TaRu2In [Fm-3m] by DFT-LDA → electronic density of states near the Fermi level (within about 0.2 eV) 0.167 states/eV per atom, ⟨vF⟩ 2.975 10⁵ m/s
Pt₆Al₂B [#225] by TM → electronic density of states near the Fermi level (within about 0.2 eV) 0.458 states/eV per atom
trinickel silicide [#221], shear strain of +4.5% between the [110] and [001] directions by HSE12s → electronic density of states near the Fermi level (within about 0.2 eV) 0.375 states/eV per atom, ⟨vF⟩ 2.020 10⁵ m/s, E_strain 8.510 meV/atom, τ 5.828 GPa
Ag₅Cu₃ [#123], [110] axis strained uniaxially by +0.75% by DFT (PBEsol) → electronic density of states near the Fermi level (within about 0.2 eV) 0.277 states/eV per atom, E_strain 0.260 meV/atom, uniaxial stress (tension positive) 0.485 GPa